DFT results

SnSi4C5 (I-4m2), neutral Sn vacancy, 50-atom cell, from the pure elements / PBE / formation energy 3.3 eV
L12 Ni3Fe (Pm-3m, No. 221), neutral H at an interstitial site (H_i), 32-atom cell, Fe-rich / PET-OMat-S (machine-learned potential) / formation energy 0.1 eV